Q: What does r²SCAN+rVV10 give for ReN₂Cl₄ [#87]?
A: The atomic volume is 21.1 Å^3/atom.

Task: estimate the r2SCAN result for SrIr₃Cu₂ [#191].
Answer: atomic volume 16.8 Å^3/atom